Crystal	Symmetry	System	Theory	Remark	Electron band mass [mₑ]	experiment
AlInPAs	R3m, No. 160	-	PBE	-	0.08	-
half-Heusler ScPtSb	-	-	LDA	-	1.16	-
ordered In0.625Al0.375N	P3m1, No. 156	+0.8% biaxial strain in the (0001) plane	PBE	-	0.08	-
GePN3	Amm2, No. 38	-	PBEsol	-	0.44	-
ordered InCl0.5I0.5	Amm2, No. 38	+3.6% biaxial strain in the (001) plane, other dimensions held	LDA (VWN)	-	0.29	-
ordered SnS0.5Se1.5	P2/m, No. 10	+2.4% biaxial strain in the (001) plane	PBE+D3(BJ)	doubtful	0.08	-
LuYSc2O6	R32	-	r²SCAN	-	0.59	-
Ba2YNbO6	Fm-3m, No. 225	+2% biaxial strain in the (111) plane, other dimensions held	PBEsol	doubtful: the result may have an error that comes from the set-up or the analysis	0.67	-
HfZr3O8	C2/m	at 16 GPa	LDA	-	0.68	-
Cd3ZnTe2Se2	Cmm2, No. 35	+0.75% uniaxial strain along [010]	LDA	-	0.05	-
otavite (CdCO3)	-	+3% biaxial strain in the (0001) plane	PBEsol	-	0.53	-
wurtzite MgO	P63mc, No. 186	+3% biaxial strain in the (11-20) plane, other dimensions held	LDA	-	0.33	-
Zn4SSe2Te	Cm, No. 8	-	TASK	-	0.18	-
NaScSe2O6	Pnma, No. 62	+4.5% shear strain between [010] and [100]	r²SCAN	doubtful: two programs disagree under PBEsol	3.02	-
ordered ZnS0.5Se0.5	P3m1, No. 156	-	r²SCAN	-	0.17	-
CdZn3Se2Te2	Pm, No. 6	at 0.5 GPa	PBEsol	-	0.07	-
LaScO3	P3m1	-	r²SCAN+rVV10	-	1.00	-
Ga3P2As	Cc, No. 9	-2% biaxial strain in the (001) plane	PBE	-	0.08	-
Mg2CdZnO4	P4mm, No. 99	-	PBE+D2	-	0.25	-
HgMg3S2Se2	P3m1, No. 156	-	PBEsol	-	0.15	-
Li4AgBr5	I4/mmm, No. 139	-	PBE	-	0.39	-
NaBaTiBiO6	F-43m, No. 216	-	PBEsol	-	0.35	-
RbCa4AsO3	P-6m2, No. 187	-	revTPSS	-	0.38	-
LiAu3O2	R-3m	-	PBEsol	-	0.78	-
wurtzite GaP	P63mc, No. 186	-1.5% biaxial strain in the (0001) plane	r²SCAN	-	0.32	GaP (F-43m): electron mass 0.25 m_e (n-type, cyclotron mass, B along [100], pulsed-field cyclotron resonance)
LiNbO3-type ZnGeO3	-	-	PBEsol	-	0.22	-
ScGa2AlO6	Cm, No. 8	-	PBE	-	0.33	-
PbZn3Se2Te2	Cm	-	GLLB-SC	-	0.21	-
MoS2	-	sheet	r²SCAN	-	0.43	-
ordered GaSe0.875S0.125	P3m1, No. 156	-3.6% biaxial strain in the (0001) plane	PBE+D3(BJ)	-	0.53	-
ordered Sn0.75Ge0.25S	Cm, No. 8	-	rev-vdW-DF2	-	0.28	-
Pb2ZrTiO6	P21/c, No. 14	-	PBEsol	doubtful	0.73	-